Calculated properties

Compound	Symmetry	System	Method	Remark	Result
bare buckled-dimer Ge(100)-p(2×2) surface	-	band of the Ge-O stretch of O bonded to Ge and Mo (one mode per cell) at the reacting site before the step MoO2Cl* → MoO2* + Cl* (earlier: MoO2Cl2 dissociates at its bond to Cl), 1.3 nm² surface cell	r²SCAN+rVV10	-	average bond length for the stretching mode 1.898 Å; Cartesian spring constant between the bonded atoms along the internuclear axis 8.2 eV/Å²
Ga3AlP4	P-43m	B on Ga's site, an ordered alloy, with the pure elements as reservoirs	rev-vdW-DF2 with HSE06 band edges	not checked against measurements	ΔH_f (E_F = E_VBM + E_g/2) 1.04 eV; stable charge state q at midgap E_F 0.00 e
amorphous In-Ga-Zn oxide (In:Ga:Zn = 2:3:1)	-	O atom (bonded to 1 Ga and 2 Zn; 2.91 Å from the defect) at interstitial H (charge -1; as H on metal; nearest metals In at 1.7 Å, Zn at 2.7 Å, Zn at 2.9 Å, Ga at 3.3 Å and Ga at 3.8 Å)	LAK on r²SCAN geometries	such values missed their lab check; a learned potential made the glass; usually not the lowest form at this charge; includes a lasting rearrangement of the glass	C_Q (e²qQ/h) of ¹⁷O 3.39 MHz
2H-MoTe2	P6_3/mmc, No. 194	fluorine at the tellurium position (FTe)	HSE06	-	nearest-neighbour distance d_NN of F (neighbour: Mo), charge 0 2.16 Å; F dopant offset from the lattice site at q = 0 0.68 Å
partially F-substituted H–Si(111), one H per top Si atom before 7.8 H→F exchanges per nm²	-	one impact of a neutral 50 eV Ar atom, normal incidence, impact parameter 1.72 Å to F (1.6 Å above the top) and 1.72 Å to Si (at the top), slab at 0 K, at the instant of peak force on the projectile	PBEsol on r²SCAN geometries	not checked against measurements; one trajectory, not a mean	potential energy V (zero for the slab at rest with the projectile far away) 23.53 eV
Ir(acac)3* → Ir(CH3C(O)CC(CH3)O)(acac)2* + H* step on iridium (211) bearing 5.5 adsorbed CH3 per nm²	-	1.82 nm² cell, acac: acetylacetonate	RPBE//rev-vdW-DF2	any barrier to entering the layer is left out	apparent activation barrier, referenced to the gas-phase reactant 4.00 eV
a-InGaZnO4	-	reaction Ga-O + HBr → Ga-Br + H-O of one molecule with one Ga-O bond, mean of representative bonds, n = 3	r²SCAN on r²SCAN+rVV10 geometries	the same calculation in r2SCAN+rVV10 missed its lab check on reaction energies; a learned potential made the glass; the search is unsure in glasses with a metal; at some sites the attacked bond doesn't fully break; at some sites it includes a lasting rearrangement of the glass	reaction energy relative to the gas-phase molecule and the pristine glass (negative = exothermic) 1.92 eV
amorphous Ga2O3	-	O atom (bonded to 4 Ga; 2.47 Å from the defect) at an O vacancy with one H 2.9 Å away (charge -1; as H on metal; the missing O was bonded to 3 Ga; the metals nearest to the vacant site are Ga at 1.3 Å, Ga at 1.6 Å, Ga at 2.6 Å, Ga at 3.5 Å and Ga at 3.5 Å)	HSE06 on r²SCAN geometries	such values missed their lab check; a learned potential made the glass; metals trap two of the electrons	C_Q (e²qQ/h) of ¹⁷O -1.82 MHz
Al2O3-on-silicon system with (001) substrate orientation	-	O atom (bonded to 2 Si at 1.65 Å with an angle of 149°; 3.5 Å from the defect's centre; 0.2 Å into the Si from the interface) at an O vacancy (charge 0; 2.8 Å into the amorphous Al2O3 from the interface) in a stack	HSE06 ΔSCF	atoms' shifts narrowly missed their lab check; one small model of the interface	change in the same atom's O 1s binding energy on introducing the defect -0.08 eV
TiSi2	Cmcm	Sc migration by the vacancy mechanism, on Ti's site, paired with a vacancy of Ti, axes a < c < b, rich limits set by the pure elements or spontaneous vacancies, ignoring other compounds	r2SCAN	this method missed its lab check; an upper bound; diffusion in real samples may be far faster	Ti-rich activation energy for diffusion via equilibrium vacancies 7.92 eV; Si-rich activation energy for diffusion via equilibrium vacancies 6.51 eV
bilayer of GaSe-type GaInSe2 (Se-In-Ga-Se from the bottom) on ZrSe2 in AbC CbbC stacking	-	stacking order: bottom → top, anions: uppercase, in-plane lattices: strained to match	rev-vdW-DF2	not checked against measurements	potential step ΔV (upper minus lower vacuum) 358.2 mV
gaseous Y(EtCp)	-	name: (ethylcyclopentadienyl)yttrium	binary-encounter-Bethe (BEB) theory on G0W0 levels//ωB97X-D3(BJ)	not checked against measurements; a ground state's spin is unsure	Maxwellian-averaged ionization rate coefficient at an electron temperature of 2 eV 5.9e-15 m³/s; Maxwellian-averaged ionization rate coefficient at an electron temperature of 3 eV 2.1e-14 m³/s; Maxwellian-averaged ionization rate coefficient at an electron temperature of 5 eV 7.2e-14 m³/s; Maxwellian-averaged ionization rate coefficient at an electron temperature of 10 eV 2.4e-13 m³/s
CoCl2(10-14) with one added CoCl2 unit	-	reaction Co* + 2 Cl* + N2H4(g) → CoCl2(N2H4)(g) at the added Co atom (originally bonded to 4 Cl), 1.49 nm² cell	HSE06-D3(BJ)//r²SCAN+rVV10	not checked against measurements	ΔE_rxn per atom removed (overall reaction) 0.15 eV
gaseous GeMe2Cl2	-	name: dichlorodimethylgermane	binary-encounter-Bethe (BEB) theory on G0W0 levels//ωB97X-D3(BJ)	not checked against measurements	electron energy at the peak of the ionisation cross section 68 eV
ceria (CeO2)	Fm-3m	Ru-on-Ce substitution	HSE06	-	nearest-neighbour distance d_NN of Ru (neighbour: O), charge +4 1.69 Å; Ru dopant offset from the lattice site at q = +4 0.03 Å; nearest-neighbour distance d_NN of Ru (neighbour: O), charge +3 1.74 Å; Ru dopant offset from the lattice site at q = +3 0.23 Å; nearest-neighbour distance d_NN of Ru (neighbour: O), charge +2 1.79 Å; Ru dopant offset from the lattice site at q = +2 0.25 Å
monoclinic (P21/c) HfO2 with Sc on 6.25% of the cation sites and compensating vacancies on 1.56% of the O sites	-	clamped to the polar phase's (001) plane at 0% biaxial strain, in its own lowest orientation, one quasi-random Hf30Sc2O63 cell	HSE06 on r²SCAN+rVV10 geometries	not checked against measurements	total energy relative to the ferroelectric orthorhombic (Pca2_1) film -57.9 meV per formula unit
gas-phase ligand exchange NiH(tmeda)Cl + BH3 → NiH2(tmeda) + BH2Cl	-	tmeda: tetramethylethylenediamine	PW6B95-D3(BJ)//ωB97X-D3(BJ)	not checked against measurements; a ground state's spin is unsure	ΔH_r(T = 298 K) 47.6 kJ mol⁻¹
cubic TaIr3	Pm-3m, No. 221	brittle cleavage parallel to the (111) crystallographic plane, L1₂ structure, cleaved between planes 2.25 Å apart, both faces terminated by mixed Ir–Ta layers	r2SCAN	-	unrelaxed separation energy at an opening displacement of 1.05 Å 3.767 J/m2; unrelaxed separation energy at an opening displacement of 1.4 Å 4.667 J/m2; unrelaxed separation energy at an opening displacement of 1.9 Å 5.424 J/m2; unrelaxed separation energy at an opening displacement of 2.6 Å 5.881 J/m2; unrelaxed separation energy at an opening displacement of 3.6 Å 6.071 J/m2; unrelaxed W_sep at large separation 6.120 J/m2
(101)-oriented alpha-cristobalite SiO2 with 4.9 Q3 Si-OH surface sites per nm²	-	band of the O-H stretch of OH bonded to Si (one mode per cell) at the reacting site after the step Hf-O-H* + ZrCl4 → Hf-O-ZrCl3* + HCl (earlier: HfCl4 binds at O-H and loses Cl as HCl, then H2O replaces the grafted group's Cl with OH, releasing HCl (three times)), 1.6 nm² surface cell	PBEsol	the product may have lower forms	average bond length for the stretching mode 0.975 Å
gaseous InMe2(OiPr)	-	name: isopropoxodimethylindium	binary-encounter-Bethe (BEB) theory on Hartree-Fock orbitals with an ωB97M-V threshold	not checked against measurements	Maxwellian-averaged ionization rate coefficient at an electron temperature of 2 eV 5.4e-16 m³/s; Maxwellian-averaged ionization rate coefficient at an electron temperature of 3 eV 4e-15 m³/s; Maxwellian-averaged ionization rate coefficient at an electron temperature of 5 eV 2.6e-14 m³/s
thermal ALD cycle Mo(C6H6)2 / purge / H2O / purge for Mo on Mo(111)	-	doses: 10 Pa for 2 s then 100 Pa for 10 s, with 5 s purges	a mean-field microkinetic model on rev-vdW-DF2 (worse than guessing on published processes)	this model missed its lab check; the model has no sink for the precursor's carbon, so any that stays limits growth; saturation is unsure, as dense layers rebuild the surface; no growth of Mo, with solid C favoured; that may be false, as this functional puts deposition too far uphill	net GPC (Mo, 100 °C) 0.00 atoms/nm²
reaction WOCl4* + Si* → WOCl3* + SiCl* on Si-terminated tetragonal WSi2(112) precovered with 12.1 O per nm²	-	supercell area of 1.24 nm²	harmonic transition-state theory on RPBE//rev-vdW-DF2	the surface itself rearranges; it may split as it lands; the layer rearranges into a higher form than its reference, and a lower one may exist; the barrier may be far too high, as the path may not begin at the reactant's lowest pose; may include a further rebuilding of the surface; a lower path may have been missed	log10 of the forward rate constant in s⁻¹ at 200 °C, per site at unit coverages -46.3; log10 of the forward rate constant in s⁻¹ at 300 °C, per site at unit coverages -36.0; log10 of the forward rate constant in s⁻¹ at 400 °C, per site at unit coverages -28.8
MFM capacitor of tetragonal (P4mm) BaTiO3 (001) with its VN(001) top and bottom electrodes shorted	-	thickness 16 cation planes, terminations TiO2 (bottom) and BaO (top), VN (rock salt) strained to fit the film, ideal abrupt interfaces, single domain	RPBE on r²SCAN+rVV10 geometries	not checked against measurements; carriers spilled into the film in r2SCAN+rVV10, so barriers and fields reflect a pinned band edge, not the interface; such voltages were far off in lab checks, mostly with the wrong sign	built-in potential V_bi (n-type Schottky barrier at the top electrode minus that at the bottom, at D = 0) -0.11 V
bare Cu(100)	-	ordered monolayer of the sulfonic acid C10H5F17O3S (R-SO3H → RSO3* + ½ H2, R = 1H,1H,2H,2H-perfluorodecyl), 2.25 molecules per nm², 1 per cell	optB88-vdW on rev-vdW-DF2 geometries	this kind of calculation missed its lab check; such changes were mostly too negative; noisy by about 0.05 eV	ΔWF upon coating -1.02 eV